Computed values

According to PBEsol, TiRuIrAl in P4mm (uniaxial [110] strain of -1%) has a lowest q = 0 optical phonon frequency ν_opt (minus sign if imaginary) of 142.3 cm^-1.
At the r2SCAN level, SrGa2Se4 in Cccm (remark: doubtful) shows a harmonic mean of the directional hole effective masses of 0.699 m_e.
At the WC level, CuNi2O4 in Fd-3m shows a magnetic moment per atom of 0.11 μB per atom.
According to r2SCAN, NaV3S2O14 in R32 has a magnetic moment per atom of 0.00 μB per atom.
According to MACE-MPA-0 (machine-learned potential), Nb3ZrO8 in I-42m has a volume per atom of 11.3 Å3/atom.
According to PBE, AgInSeTe in I212121 ((001) plane strained biaxially by -2.4%) has a lattice constant a of 6.198 Å, a unit-cell parameter b of 6.274 Å, a cell length c of 12.93 Å, a density of 5.672 g/cc, a ⟨dNN⟩ of 2.697 Å and a minimum first-shell distance around Te of 2.785 Å.
According to PBEsol, MnFeNi6 in P4/mmm (-2.25% biaxial strain in the (110) plane) has a volume per atom of 10.4 Å3/atom.
At the PBEsol level, strontium lanthanum gallate in I4mm shows a harmonic mean of the directional hole effective masses of 2.258 m_e.
According to PBEsol, InGa3B2N6 in P3m1 has a theoretical band-gap energy of 0.96 eV.
At the HSE06 level, K5Sr2Bi3 in I4/mmm (on the lattice of Rb5Sr2Bi3) shows a theoretical lowest direct band-gap energy E_dir of 0.251 eV.
According to MACE-MPA-0+D3(BJ) (machine-learned potential), MgPbO2 in P4mm has a ΔHf of -1.81 eV/atom.
According to GLLB-SC, Ba2SnTiO6 in P4mm (+3% shear strain between [001] and [100]) has an electron effective mass m* of 0.55 m_e.
According to SevenNet-0 (machine-learned potential), Sc2BN3 in P-3m1 has an elastic modulus C11 of 38.14 GPa, an elastic modulus C12 of 568.6 GPa, an elastic modulus C13 of 237.8 GPa, an elastic modulus C33 of 549.6 GPa and an elastic modulus C44 of 115.9 GPa.
According to PBE, LiSbTe2 in R-3m ((0001) plane strained biaxially by -3%) has an energy relative to the unstrained structure of 11.76 meV atom⁻¹ and a mean in-plane stress (negative in compression) of -2.269 GPa.
At the PBE level, TaMoB2 in R-3m shows a volume per atom of 11.6 Å3/atom.
According to PBE, TiTaCo8Cu2 in R3m has a theoretical band-gap energy of 0.00 eV.